{"compound": "hydroxylated bixbyite In2O3(111) surface with a bridging OH density of 3.4 nm⁻²", "system": "reaction O-H* + (O)2InMe* → (O)3In* + CH4 (later ligand exchange; following O-H* + InMe3 → O-InMe2* + CH4 and then O-H* + O-InMe2* → (O)2InMe* + CH4; the grafted In is bonded to three O of the surface), 1.78 nm² supercell", "method": "RPBE//r²SCAN+rVV10", "remark": "not checked against measurements; charge probably enters the slab's conduction band, so it's sensitive to the k-mesh and method; may be largely strain", "energy cost of desorbing the gaseous product from the surface [eV]": -0.08}
{"compound": "4H-SiC(0001) slab whose top-layer Si atoms are each capped with a single H", "system": "etch step (*C)3Si• + HF(g) → (*C)3SiF + H(g) (the dangling bond taking F from HF), cell area 0.98 nm²", "method": "r²SCAN+rVV10", "remark": "not checked against measurements; includes a rearrangement after desorption; on the hexagonally stacked one of this polytype's two terraces", "energy required to desorb the volatile reaction product [eV]": -0.11}
{"compound": "CuCl(110)", "system": "ligand transfer Cl* + BBr3 → Br* + BClBr2, which hands Br to a top Cu atom (originally bonded to 3 Cl), 1.60 nm² cell", "method": "ωB97M-V//r²SCAN+rVV10", "remark": "not checked against measurements; includes a rearrangement after desorption; the ligand ends on another atom; the whole slab distorted, so it may not be the real surface", "desorption energy of the gaseous reaction product [eV]": -0.36}
{"compound": "W(110) with 0.9×10¹⁴ cm⁻² F adsorbed on the terrace", "system": "etch step *WO + *F → WOF(g) (the W is an adatom, and takes F from the terrace), 1.13 nm² supercell", "method": "RPBE//r²SCAN+rVV10", "remark": "not checked against measurements; the open-shell product is less sure", "desorption energy of the gaseous product from its lowest adsorbed form found [eV]": 5.30}
{"compound": "monoclinic HfO2(-111), hydroxylated with 2.3 nm⁻² terminal OH, 2.3 nm⁻² bridging OH and 2.3 nm⁻² H2O", "system": "reaction O-H* + Ti(OiPr)4 → O-Ti(OiPr)3* + iPrOH (first ligand exchange), 1.31 nm² supercell", "method": "ωB97M-V//r²SCAN+rVV10", "remark": "not checked against measurements; includes a rearrangement after desorption", "energy cost of desorbing the gaseous product from the surface [eV]": 0.06}
{"compound": "a-SiO2 surface, F surface density 4.1 nm⁻²", "system": "etch step (*O)SiF3 + Cl(g) → *O• + SiClF3(g) (Cl• breaking the last Si-O back bond, from the Si side; once the site has reacted with 1 HF), Si site, starting bonds (Å): F 1.56, F 1.56, F 1.57, O 1.60, cell 1.45 nm²", "method": "ωB97M-V//r²SCAN+rVV10 with a CCSD(T) cluster correction", "remark": "not checked against measurements; one patch of a glass that a learned potential made; one site of one small amorphous model; the surface is metastable, as it has a lower form", "desorption energy of the gaseous reaction product [eV]": 0.29}
{"compound": "(2×1)-reconstructed Ge(100) carrying one F on every dimer atom", "system": "etch step (*Ge)GeF3 + Br(g) → *Ge• + GeBrF3(g) (Br• breaking the last Ge-Ge back bond; once the site has reacted with 2 F2), 1.28 nm² supercell", "method": "HSE06-D3(BJ)//r²SCAN+rVV10 with a ωB97M-V cluster correction", "remark": "not checked against measurements; other bonds change too", "desorption energy of the gaseous reaction product [eV]": 0.67}
{"compound": "Si(100)-(2×1)-H with singly H-terminated dimer atoms", "system": "reaction Si-H* + Mn(EtCp)2 → Si-Mn(EtCp)* + EtCpH (ligand exchange on a hydrogen-ended surface), 1.18 nm² supercell", "method": "HSE06-D3(BJ)//r²SCAN+rVV10", "remark": "not checked against measurements; the path was followed in a higher electronic state", "energy cost of desorbing the gaseous product from the surface [eV]": 0.34}